{"formula": "Ta2O5", "sg": "Pmmn", "case": "+3% uniaxial strain along [001]", "xc": "DFT-PBE", "m_e* [mₑ]": 0.54}
{"formula": "MnCdTe2", "sg": "Pm", "xc": "DFT-PBEsol", "magnetic moment [Bohr magnetons per atom]": 0.00}
{"formula": "GeSi2O6", "sg": "C222", "case": "under biaxial strain of -3% in the (001) plane", "xc": "DFT-PBEsol", "remark": "doubtful: the differences between the cells may be largely numerical noise or rounding", "m_e* [mₑ]": 0.54}
{"formula": "GeSb2Te4", "case": "sheet", "xc": "DFT-PBEsol", "average in-plane Young's modulus of the sheet [N/m]": 88.81}
{"formula": "AlGaInN3", "sg": "P3m1", "xc": "DFT-PBE", "compression modulus [GPa]": 155}
{"formula": "NaLiNb2O6", "sg": "R3", "xc": "HSE06@PBE", "computed minimum direct energy gap [eV]": 5.167}
{"formula": "anatase (TiO2)", "xc": "DFT (LDA)", "m_e* [mₑ]": 0.54, "observed": "electron mass 1 m_e (anatase, approximate)"}
{"formula": "NbTa2ZrN4", "sg": "P2/m", "xc": "DFT (LDA)", "density of electronic states g(E) within roughly 0.2 eV on either side of the Fermi level [states/eV per atom]": 0.389}
{"formula": "NaCl-type InTe", "case": "at 3 GPa", "xc": "PBE+D3", "remark": "without LO-TO splitting", "highest Γ-point phonon frequency [cm⁻¹]": 97}
{"formula": "ZnGeAs2", "sg": "P-4m2", "xc": "PBE+D3(BJ)", "ΔE_f [eV/atom]": -0.09, "observed": "ZnGeAs2 (I-42d): formation enthalpy -73.2 kJ/mol"}
{"formula": "Sn2MgO3", "sg": "P21/m", "case": "+2.4% axial strain in the [010] direction", "xc": "PET-OMat-S+D3(BJ) (machine-learned potential)", "V/N [Å3/atom]": 17.1}
{"formula": "Cs2ClBr", "sg": "P4/mmm", "case": "+3% biaxial strain in the (001) plane", "xc": "DFT-r2SCAN", "directionally averaged hole effective mass (harmonic mean) [mₑ]": 1.215, "E_strained − E_unstrained [meV per atom]": 7.043, "average of the two in-plane principal stresses (tension taken as positive) [GPa]": 1.046}